DFT results

orthorhombic Ta5WMo6 (Immm) by vdW-DF-cx -> density of states within about 0.4 eV of the Fermi energy 0.615 states/eV per atom
orthorhombic Cs2AgAs (Cmcm) by SCAN -> calculated largest energy gap near the Fermi level 1.285 eV, calculated energy separation between the highest filled and lowest empty states 1.285 eV
CsSrBiBr6 (P312), neutral Bi-on-Br antisite, 27-atom cell by PBEsol+D3(BJ) -> calculated energy separation between the highest filled and lowest empty states 0.980 eV
rhombohedral Ti2NAs (11-20) (R3m), film thickness 9.4 Å by LDA -> E_vac − E_F 4.3 eV
tetragonal YAu2Si2 (I4/mmm) by HSE12s -> density of states within about 0.4 eV of the Fermi energy 0.208 states/eV per atom
triclinic Al8C2S5O3 (P1) by r²SCAN0 -> calculated bandgap 4.8 eV
tetragonal TiAgCuAl9 (P4mm), neutral missing aluminum atom (next to 8 Al, 2 Cu and 2 Ti), supercell size: 24 atoms by mBEEF -> density of states within about 0.4 eV of the Fermi energy 0.451 states/eV per atom
orthorhombic In2TiO3 (100) (Pnma), film thickness 12.0 Å by vdW-DF-cx -> IP 4.3 eV